Computed values

UCd2O5 (C2/c) by HISS+SOC → calculated energy gap 4.56 eV
TiWMoCo intermetallic (Imm2, #44) by HSE (remark: doubtful: the cells may be in different spin or electronic states, so their differences needn't come from the stated change) → cell volume per atom 14.9 Å³/atom
MoFeCoGe (F-43m) by MACE-MPA-0 (machine-learned potential) → cell volume per atom 12.5 Å³/atom
NaTaI6 (sodium tantalum iodide) (C2/m, #12), +1% (010) biaxial strain by rev-vdW-DF2 → cell volume per atom 39.1 Å³/atom
C2H6Br2SSe (P21/c, #14), external pressure of 1.5 GPa by r2SCAN+D3(BJ) → lowest optical phonon frequency at Γ (imaginary shown as negative) 21.39 1/cm
indium orthotantalate (P1, #1) by revPBE0 → calculated smallest direct gap 5.388 eV
CaTiSiGeO7 (P1) by MACE-MPA-0+D3(BJ) (machine-learned potential) → E_f -2.87 eV per atom
UPdZn intermetallic (P-62m, #189) by BEEF-vdW (remark: not the ground state) → calculated energy gap 0.00 eV
YCoF6 (yttrium cobalt fluoride) (R-3, #148), lattice fixed to that of InCoF6 by GGA-PBEsol → net magnetic moment μ 0.50 μ_B/atom
Pt5AgSi (P4/mmm) by GGA-PBEsol → C33 304.1 GPa, C44 69.99 GPa, ν_H 0.363, longitudinal sound velocity v_l (polycrystalline) 4.344 km/s, speed of sound (shear waves, polycrystal) 2.012 km/s, θ_D^el 271.5 K
NbWAl10 intermetallic (P312, #149) by GGA-PBEsol → cell volume per atom 15.6 Å³/atom
InFeGaF6 (indium iron gallium fluoride) (C2, #5), ↑↑↓↓ spin order by GGA-PBEsol → net magnetic moment μ 0.00 μ_B/atom
GaBN2 (P-4m2, #115) by GGA-PBEsol → cell volume per atom 8.4 Å³/atom
Ag2CdS2 (silver cadmium sulfide) (P21/c, #14) by GGA-PBEsol (remark: doubtful: the gap is so narrow that the bands may be inverted) → m_e* 0.07 m₀
Al2B4As3PSb2 (Cm), +3% uniaxial strain along [010] by r²SCAN → m_e* 0.16 m₀
La12Sn3Al intermetallic (P4/mmm, #123), lattice fixed to that of La12Zn3Al by r²SCAN → density of states N(E) averaged over approximately E_F ± 0.4 eV 1.114 states/eV per atom
ordered HgGe0.5Si0.5As2 (P1, #1) by GGA-PBEsol → cell volume per atom 24.9 Å³/atom
Ba2VInAl2S8 (P-42m, #111) by PET-OMat-S (machine-learned potential) (remark: without LO-TO splitting) → top zone-centre optical mode 453 1/cm
CdSnS2 (cadmium tin sulfide) (Pmmm, #47), lattice fixed to that of SnPbS2 by GGA-PBEsol → density of states N(E) averaged over approximately E_F ± 0.4 eV 0.095 states/eV per atom
Co2Pt3Ni2 intermetallic (I4mm, #107) by EAM (force field) → cell volume per atom 12.5 Å³/atom
A15 Cr3Rh, +1% (001) biaxial strain by HISS → cell volume per atom 12.1 Å³/atom
Na2TlNbO4 (sodium thallium niobium oxide) (I-42m, #121), +2% equibiaxial strain in (110), other strain components zero by r²SCAN → hole effective mass (harmonic mean over directions) 2.428 m₀, strain energy per atom 3.447 meV atom⁻¹, half-trace of the in-plane stress tensor (compression negative) 1.788 GPa
C4HN5 (P21/c, #14), external pressure of 2 GPa by rVV10 → calculated energy gap 3.64 eV
Gd2S3-type scandium sesquioxide by r²SCAN → E_f -3.72 eV per atom; vs observed: Sc2O3 (Ia-3): formation enthalpy -1906.7 kJ/mol (298 K)